Calculated properties

We ran GGA-PBEsol on the (110) surface of MnCo5Ga4 [P4/mmm] (4.0 Å film) and found that its work function is 4.75 eV.
When Mg14MnBi [P-6m2] is calculated with HSE12s, the density of states within about 0.4 eV of the Fermi level is 0.381 states/eV per atom, the spin polarisation near the Fermi level is -10.31 % and the largest spin moment on one atom is 4.789 μB.
When Ba4Mg4SiGe3 [Pm] is calculated with GGA-PBEsol, the bulk modulus is 37 GPa.
We ran r²SCAN on Bi_{Fe} in iron monoboride [Cmcm] (1 in 12) and found that its lattice constant a is 3.045 Å, its lattice constant b is 7.776 Å, its lattice constant c is 2.974 Å, its mean distance from the doped site to its 7 nearest neighbours is 2.436 Å and its change in volume per atom is 9.200 %.
When a 2D slab of LaTlI [P-3m1] (2 layers) is calculated with rVV10, the cleavage energy is 0.27 J/m².
We ran HISS+SOC on SrGaBi [Pnma] and found that its calculated band gap is 0.00 eV.
We ran MACE-MPA-0 (machine-learned potential) on Ta5Te4 [I4/m] and found that its formation energy is -0.18 eV per atom.
When La4Ru4AlGa [C2] is calculated with r²SCAN, the density of states within about 0.4 eV of the Fermi level is 0.548 states/eV per atom, the shear modulus (Hill average) is 28.82 GPa, the Young's modulus (Hill average) is 77.62 GPa, the energy of mixing from La2Ru2Al and La2Ru2Ga in the C2/c structure is -0.006 meV/atom, the Poisson's ratio (Hill average) is 0.347 and the longitudinal speed of sound in a polycrystal is 3.937 km/s.
We ran HSE on V3WRh8 [C2/m] and found that its calculated band gap is 0.00 eV.
We ran PET-OMat-S (machine-learned potential) on Cd_{Zn} (site 4 of 5) in zinc monoxide [P3m1] (1 in 15) and found that its substitution energy is 1.05 eV.
When Si_{Ge} (3-fold site) in Co2Hf3Ge4 [C2/m] (1 in 16) is calculated with PET-OMat-S (machine-learned potential), the substitution energy is -0.54 eV.
When Ge substituting for Si in MgCu2SiSe4 [I-42m] (1 in 4) is calculated with HSE, the calculated widest gap near the Fermi level is 1.683 eV and the calculated gap between filled and empty levels is 1.683 eV.